First-principles data

Q: What does DFT (r2SCAN) give for a Sᵢ× center in Zr₂S₃ (P3̄1c, #163) (40-atom supercell, S-rich conditions)?
A: The E_form is 1.5 eV.

Task: estimate the SOGGA11 result for a Co_Sb× center in CoNiInSb (Pmma, #51) (relative to the pure elements, supercell of 32 atoms) (remark: doubtful: it includes the strain energy of another functional's geometry).
Answer: E_form 2.1 eV

Task: estimate the hybrid DFT (HSE06) result for a V_Ti× center in Ti₂PdN (P6₃/mmc, #194) (relative to the pure elements, supercell of 32 atoms) (remark: doubtful: it includes the strain energy of another functional's geometry).
Answer: E_form 3.0 eV

Task: estimate the hybrid DFT (HSE06) result for an Asᵢ× center in In₃GaAs₃Sb (P1, #1) (relative to the pure elements, supercell of 32 atoms) (remark: doubtful: it includes the strain energy of another functional's geometry).
Answer: E_form 1.8 eV

Task: estimate the DFT (r2SCAN) result for a Nb_Al× center (next to 8 Al, 2 Mo, 1 Nb and 1 Ti) in TiNbMo₂Al₁₂ (I4/mmm, #139) (relative to the pure elements, supercell of 32 atoms).
Answer: E_form 1.6 eV

Task: estimate the DFT-LDA result for a neutral H interstitial in Rb2KAs (P63/mmc) (32-atom cell, from the pure elements) (remark: doubtful: it includes the strain energy of another functional's geometry).
Answer: E_form 0.4 eV

Task: estimate the r2SCAN+D4+SOC result for a V_Cd× center (next to 2 S and 4 Se) in ordered CdS₀.₅Se₀.₅ (P1̄, #2) (relative to the pure elements, supercell of 36 atoms) (remark: doubtful: it includes the strain energy of another functional's geometry).
Answer: E_form 2.7 eV

Task: estimate the DFT (r2SCAN) result for a neutral Mn vacancy (site 1 of 2) in Rb2Mn3S4 (C2/m) (36-atom cell, from the pure elements) (remark: not the ground state; doubtful: it includes the strain energy of another functional's geometry).
Answer: E_form 2.6 eV

Task: estimate the DFT (PBEsol) result for a V_Cm× center in CmPd₃ (Pm3̄m, #221) (curium-rich environment, 32 atoms per supercell) (remark: doubtful).
Answer: E_form 5.8 eV

Task: estimate the GAM result for a Feᵢ× center in ZnFePO₅ (P1̄, #2) (relative to the pure elements, supercell of 32 atoms) (remark: doubtful: it includes the strain energy of another functional's geometry).
Answer: E_form 0.2 eV

Task: estimate the DFT (r2SCAN) result for a V_C× center (site 1 of 5) in Zr₂Ta₄C₅Si (Pm, #6) (relative to the pure elements, supercell of 24 atoms).
Answer: E_form 0.7 eV

Q: What does DFT (r2SCAN) give for a neutral V-on-W antisite in V2W (Fd-3m) (24-atom cell, W-rich)?
A: The E_form is 0.3 eV.

Task: estimate the r2SCAN+SOC result for a V_Te× center (site 5 of 5) in Ge₃Sb₂SeTe₅ (Cm, #8) (relative to the pure elements, supercell of 33 atoms) (remark: doubtful: it includes the strain energy of another functional's geometry).
Answer: E_form 2.0 eV

Task: estimate the AM05 result for a Liᵢ× center in BaOsTeO₆ (P312, #149) (relative to the pure elements, supercell of 27 atoms) (remark: doubtful: it includes the strain energy of another functional's geometry).
Answer: E_form -1.9 eV

Q: What does rVV10 give for a neutral Pt-on-Se antisite (next to 2 Sn and 1 Ti) in TiSn2PtSe8 (P2/m) (24-atom cell, from the pure elements)?
A: The E_form is 0.7 eV.

Q: What does DFT (PBEsol) give for a V_Pt× center (site 2 of 3) in Sr₂CaPt₇Si₂ (C2/m, #12) (relative to the pure elements, supercell of 36 atoms)?
A: The E_form is 2.2 eV.

Q: What does DFT (r2SCAN) give for a V_Hf× center (3-fold site) in Hf₄C₃Ge (P6₃/mmc, #194) (relative to the pure elements, supercell of 48 atoms) (remark: doubtful)?
A: The E_form is 5.4 eV.

Q: What does N12 give for a V_Co× center (site 1 of 2) in IrRhCoAl₃ (Pmm2, #25) (relative to the pure elements, supercell of 48 atoms) (remark: doubtful: it includes the strain energy of another functional's geometry)?
A: The E_form is 1.5 eV.

Task: estimate the DFT (r2SCAN) result for an Al_Ga× center (site 1 of 2) in InGa₆AlN₈ (P4̄m2, #115) (relative to the pure elements, supercell of 32 atoms).
Answer: E_form -2.0 eV

Q: What does vdW-DF-C09 give for a neutral K vacancy in CsKS (P4/nmm) (24-atom cell, from the pure elements) (remark: doubtful: it includes the strain energy of another functional's geometry)?
A: The E_form is 2.9 eV.

Q: What does DFT (r2SCAN) give for a V_S× center (site 3 of 5) in MgZn₅S₅Se (Pm, #6) (relative to the pure elements, supercell of 24 atoms)?
A: The E_form is 4.3 eV.

Task: estimate the SG4 result for a V_Pd× center (site 4 of 4) in HfZrTiPd₄As₄ (P1, #1) (relative to the pure elements, supercell of 33 atoms) (remark: doubtful: it includes the strain energy of another functional's geometry).
Answer: E_form 1.4 eV

Task: estimate the DFT (PBEsol) result for a neutral Ga-on-Al antisite in In2GaAlAs4 (I-42m) (40-atom cell, from the pure elements).
Answer: E_form 0.3 eV

Q: What does DFT (r2SCAN) give for a V_H× center (site 2 of 2) in CsH₄AlO₂F₄ (C2/c, #15) (relative to the pure elements, supercell of 24 atoms)?
A: The E_form is 3.5 eV.

Task: estimate the DFT (r2SCAN) result for a P_As× center (site 2 of 2) in In₃PAsSb (Pm, #6) (relative to the pure elements, supercell of 24 atoms).
Answer: E_form 0.2 eV

Task: estimate the MACE-MPA-0+D3(BJ) (machine-learned potential) result for a neutral H interstitial in Cs2BeO2 (C2/m) (30-atom cell, from the pure elements).
Answer: E_form -0.2 eV

Task: estimate the DFT (r2SCAN) result for an Ag_Co× center in Co₂AgZn₉ (P4/mmm, #123) (relative to the pure elements, supercell of 48 atoms).
Answer: E_form 0.1 eV

Q: What does LAK give for a V_Mg× center (site 2 of 3) in Mg₅Ni₃O₈ (R3̄m, #166) (relative to the pure elements, supercell of 32 atoms) (remark: doubtful: it includes the strain energy of another functional's geometry)?
A: The E_form is 7.3 eV.

Q: What does SevenNet-l3i5+D3(BJ) (machine-learned potential) give for a V_Hf× center in zircon-type HfSiO₄ (relative to the pure elements, supercell of 36 atoms)?
A: The E_form is 18.0 eV.

Q: What does PET-OMat-S (machine-learned potential) give for an Alᵢ× center in Hf₄Nb₂Al₃C₃ (C2/c, #15) (relative to the pure elements, supercell of 24 atoms)?
A: The E_form is 0.9 eV.

Q: What does PET-OMat-S (machine-learned potential) give for a Hᵢ× center in HfTi₂GeO₈ (Pm, #6) (relative to the pure elements, supercell of 24 atoms)?
A: The E_form is 0.3 eV.

Task: estimate the DFT (r2SCAN) result for a Mg_Si× center in Mg₂Rh₂Si (P4/mbm, #127) (relative to the pure elements, supercell of 40 atoms).
Answer: E_form 1.2 eV